Calculated properties

[rev-vdW-DF2] the reaction MoOCl4* → MoOCl3* + Cl* on Mo(321) precovered with 5.4 Al per nm², 1.11 nm² cell: Mo–Cl distance in the transition state, breaking bond = 3.02 Å, TS imaginary mode frequency with a frozen slab (absolute value) = 64 cm-1, q_Bader(ads) at the TS = -2.92 e, E_ZPE(TS) − E_ZPE(IS) = -0.01 eV